{"compound": "Na3ErCl6(010)", "space_group": "P21/c", "system": "3.6 Å film", "method": "r2SCAN+SOC", "net spin moment [Bohr magnetons per atom]": 0.30}
{"compound": "FeCo4Al3(110)", "space_group": "P4/mmm", "system": "10.0 Å film", "method": "DFT-r2SCAN", "net spin moment [Bohr magnetons per atom]": 0.81}
{"compound": "LiFePb2O6", "system": "(010) film, about 8 Å thick (on the ordered crystal's own axes)", "method": "DFT-PBEsol", "remark": "not the ground state", "net spin moment [Bohr magnetons per atom]": 0.34}
{"compound": "Mn3Fe4(110)", "space_group": "C2/m", "system": "7.6 Å film", "method": "DFT-PBEsol", "net spin moment [Bohr magnetons per atom]": 1.64}
{"compound": "MnNi2Zn", "space_group": "I4/mmm", "method": "HSE12s", "remark": "doubtful: the run may have ended in a false, metastable or unconverged electronic or spin state", "net spin moment [Bohr magnetons per atom]": 1.29}
{"compound": "FePd3Cu", "space_group": "Cmcm", "method": "DFT-PBEsol", "net spin moment [Bohr magnetons per atom]": 0.80}
{"compound": "NdTlS2", "space_group": "R-3m", "method": "DFT-r2SCAN", "net spin moment [Bohr magnetons per atom]": 0.75}
{"compound": "Hf2VS3Se3", "space_group": "Cm", "system": "atomically thin sheet, 1 layer", "method": "DFT (LDA)", "net spin moment [Bohr magnetons per atom]": 0.12}
{"compound": "Nb2Co3Ag(010)", "space_group": "Ama2", "system": "4.1 Å film", "method": "DFT-HSE06", "net spin moment [Bohr magnetons per atom]": 0.99}
{"compound": "TaRh3", "system": "(0001) slab, about 11 Å thick, with Co for the outermost Rh", "method": "DFT-PBEsol", "net spin moment [Bohr magnetons per atom]": 0.40}
{"compound": "FeB(100)", "space_group": "Cmcm", "system": "8.5 Å film", "method": "DFT (LDA)", "net spin moment [Bohr magnetons per atom]": 0.67}
{"compound": "NaMgCuF6", "space_group": "P312", "system": "(11-20) surface, 5.1 Å film", "method": "DFT-PBEsol", "net spin moment [Bohr magnetons per atom]": 0.00}
{"compound": "TmVO4(001)", "space_group": "I41/a", "system": "5.5 Å film", "method": "DFT-HSE06", "net spin moment [Bohr magnetons per atom]": 0.33}
{"compound": "GdVO4", "system": "(100) slab, about 7 Å thick, with Se for the outermost O", "method": "DFT-HSE06", "net spin moment [Bohr magnetons per atom]": 1.17}
{"compound": "CoSi", "space_group": "R-3m", "method": "WC", "net spin moment [Bohr magnetons per atom]": 0.25}
{"compound": "Ba2SrMnS4O2", "space_group": "I4/mmm", "method": "vdW-DF", "net spin moment [Bohr magnetons per atom]": 0.12}
{"compound": "TbB12", "space_group": "Fm-3m", "method": "HISS", "remark": "doubtful: the run may have ended in a false, metastable or unconverged electronic or spin state", "net spin moment [Bohr magnetons per atom]": 0.48}
{"compound": "NbVSb4", "space_group": "Cm", "system": "(010) surface, 3.6 Å film", "method": "DFT-HSE06", "net spin moment [Bohr magnetons per atom]": 0.25}
{"compound": "NiFe(100)", "space_group": "P4/nmm", "system": "6.1 Å film", "method": "DFT-PBEsol", "net spin moment [Bohr magnetons per atom]": 1.70}
{"compound": "ZrVS2Se2", "space_group": "P2/m", "system": "atomically thin sheet, 1 layer", "method": "r2SCAN+D3(BJ)", "net spin moment [Bohr magnetons per atom]": 0.18}
{"compound": "RbCrSe2", "space_group": "P-3m1", "system": "(11-20) surface, 5.7 Å film", "method": "DFT-r2SCAN", "net spin moment [Bohr magnetons per atom]": 0.75}
{"compound": "Ti2RuFe2IrZnGa", "space_group": "I212121", "method": "DFT-PBEsol", "net spin moment [Bohr magnetons per atom]": 0.20}
{"compound": "CrMnIrSi", "system": "(110) slab, about 8 Å thick, with Ti for the outermost Cr", "method": "DFT-PBEsol", "remark": "doubtful", "net spin moment [Bohr magnetons per atom]": 0.56}
{"compound": "GdMn2Si2", "space_group": "I4/mmm", "method": "HSE03", "net spin moment [Bohr magnetons per atom]": 2.79, "observed": "saturation moment per atom = 0.874 μB (ThCr2Si2 type, powder, 4.2 K, at 20 kOe, Faraday method)"}
{"compound": "GdPdSb2", "space_group": "P4/nmm", "method": "DFT-r2SCAN", "net spin moment [Bohr magnetons per atom]": 1.78}
{"compound": "NdAl2Ge2", "space_group": "P-3m1", "method": "PBEsol+SOC", "net spin moment [Bohr magnetons per atom]": 0.72}
{"compound": "MgMnGe", "space_group": "P4/nmm", "system": "(100) surface, 9.6 Å film", "method": "DFT (LDA)", "net spin moment [Bohr magnetons per atom]": 0.65}
{"compound": "Ti3VIn2", "space_group": "Amm2", "method": "DFT-PBEsol", "net spin moment [Bohr magnetons per atom]": 0.02}
{"compound": "Cr4Al", "system": "(110) slab, about 9 Å thick ({310} on the underlying cubic axes), with Mn for the outermost Cr", "method": "SOGGA", "remark": "doubtful", "net spin moment [Bohr magnetons per atom]": 0.34}
{"compound": "TiVO4", "space_group": "Imm2", "method": "DFT-HSE06", "net spin moment [Bohr magnetons per atom]": 0.17}
{"compound": "Fe5NiAl6", "space_group": "Cmmm", "system": "(010) surface, 12.1 Å film", "method": "DFT-PBEsol", "net spin moment [Bohr magnetons per atom]": 0.32}
{"compound": "MnSn4Te2Se3", "space_group": "Cm", "method": "DFT-r2SCAN", "net spin moment [Bohr magnetons per atom]": 0.50}